Computed values

PBEsol ΔSCF on r²SCAN+rVV10 geometries run on hydroxyl-covered monoclinic ZrO2(-111) with a bridging OH density of 4.5 × 10¹⁴ cm⁻², surface Zr atom (bonded to 6 O, and to Cl of the adsorbate; 1.7 Å below the adsorbate-free surface's top heavy atom; one of 2 alike) beside intact adsorbed Si(nPr)Cl3, surface coverage 0.75 nm⁻² (remark: its lab check passed, but had no case like this; partly dissociated, with a bond stretched by over 18%; its calibration, in a metal, may not carry over; at best metastable, as a reacted form is lower; a bond of the surface opens; less sure for a transition metal in a compound) finished: Zr 3d5/2 core ionization energy (relative to the vacuum level of the surface with no adsorbate, calibrated using one experimental peak) = 185.97 eV
r²SCAN+rVV10 run on 2-atom Pt cluster on TiN(111) terminated by a complete F layer at the positions of the next N layer, putative ground state, reactive adsorption included (remark: this method missed its lab check; may include a change of the surface itself; it reacts with the surface, and a lower structure may well be missing; an idealized termination) finished: binding energy per atom relative to isolated adatoms (positive = bound) = 0.49 eV
DFT (r2SCAN) run on amorphous indium gallium oxide with an atomic In:Ga ratio of 1:5, O atom (bonded to 3 Ga at 1.88 to 1.90 Å) (the higher in coupling of 2 such), non-defective cell, melt-quench realization 7 (remark: such values missed their lab check; a learned potential made the glass) finished: oxygen-17 quadrupolar coupling C_Q = 6.53 MHz, EFG tensor asymmetry = 0.38
r²SCAN ΔSCF on HSE06 geometries run on amorphous SiO2 on rutile SnO2(101), mean line of the regular Si atoms inside the amorphous SiO2 in a stack (remark: one small model of the interface) finished: core-level Si 2p binding energy (from the valence band maximum of rutile SnO2, calibrated to one measured line) = 100.60 eV
PBEsol at r²SCAN's lattice run on HfZrO4 in Pc, Mg on Hf's site next to Si on Hf's site, polar orthorhombic phase, Hf and Zr in alternate (001) planes, charge -2, C1 symmetry, local vibrational mode: the 2nd highest of 3 (remark: its lab check passed, but had no case like this) finished: harmonic vibrational wavenumber = 860 cm-1
LAK on r²SCAN geometries run on amorphous In-Zn oxide (In:Zn = 2:1), O atom (bonded to 3 In and 1 Zn; 2.65 Å from the defect) at two interstitial H from a split H2 (charge 0; as one H on metal and a hydroxyl; the metals nearest to either H are Zn at 1.6 Å, Zn at 2.4 Å, In at 2.5 Å, Zn at 2.6 Å and In at 2.7 Å) (remark: such values missed their lab check; a learned potential made the glass) finished: oxygen-17 quadrupolar coupling C_Q = -1.58 MHz
CCSD(T)//ωB97X-D3(BJ) run on gas-phase oxidative addition of H2O to Ru(CH2CHCHCH2)(CO)2 to form RuH(CH2CHCHCH2)(OH)(CO)2 (remark: the same calculation in ωB97M-V missed its lab check on transition metals' reaction enthalpies; a species has a lower, rearranged form) finished: enthalpy of reaction at 298 K = 11.9 kJ/mol
PBEsol ΔSCF on r²SCAN+rVV10 geometries run on H–Si(111) (one Si–H bond per top-layer atom), F atom (bonded to Ta; F-Ta 1.84 Å) of intact adsorbed TaF5, surface coverage 0.87 nm⁻² (remark: not checked against measurements) finished: core-level F 1s binding-energy shift relative to F bonded to Ta in gaseous TaF5, a mean over 5 such atoms = -1.59 eV
HSE06 on r²SCAN geometries run on amorphous gallium zinc oxide with an atomic Ga:Zn ratio of 1:2, Zn atom (bonded to 4 O at 1.88 to 2.12 Å), non-defective cell, melt-quench realization 3 (remark: such values missed their lab check; a learned potential made the glass) finished: ⁶⁷Zn quadrupole coupling constant (C_Q) = 30.1 MHz
DFT (r2SCAN) run on fluorite CeO2, interstitial cobalt (remark: this charge state isn't settled) finished: nearest-neighbour Co–O distance, charge state +5 = 1.90 Å
hybrid DFT (HSE06) run on diamond-cubic Ge in #227, substitutional titanium dopant (remark: a further charge may be stable; this method missed its lab check) finished: most positive stable charge = 0.00 e, q_min (lowest stable charge state) = -1 e
DFT (r2SCAN) run on amorphous gallium zinc oxide with an atomic Ga:Zn ratio of 1:1, Zn atom (bonded to 5 O; to 4 O without the defect; 3.97 Å from the defect) at an O vacancy (charge +2; the missing O was bonded to 2 Ga and 1 Zn; nearest metals Ga at 2.0 Å, Ga at 2.1 Å, Zn at 2.5 Å, Ga at 3.3 Å and Ga at 3.4 Å) (remark: such values missed their lab check; a learned potential made the glass) finished: ⁶⁷Zn quadrupole coupling constant (C_Q) = -25.9 MHz, EFG tensor asymmetry = 0.52